DFT results

1. Co$_4$PdSc (P$\bar{6}$m2, no. 187): DFT (r2SCAN) calculated band gap 0.00 eV
2. Al$_4$AsLi$_8$ (R3m, no. 160): DFT (PBE) calculated band gap 0.00 eV
3. Fe$_2$O$_4$Si (P2$_1$/m, no. 11): r2SCAN+U calculated band gap 2.06 eV
4. AsI$_3$Ra$_3$ (Pmmm, no. 47): DFT (r2SCAN) calculated band gap 1.48 eV
5. LiCoTiBr6 (C2): r2SCAN+U calculated band gap 1.69 eV
6. Ba$_2$O$_6$PbTe (R$\bar{3}$, no. 148): DFT (r2SCAN) calculated band gap 2.50 eV
7. Na2PbI4 (Cmmm): DD-r2SCANH with spin-orbit coupling calculated band gap 3.74 eV
8. Cl$_{31}$Cs$_7$Th$_6$ (R$\bar{3}$, no. 148): hybrid DFT (HSE06) calculated band gap 4.83 eV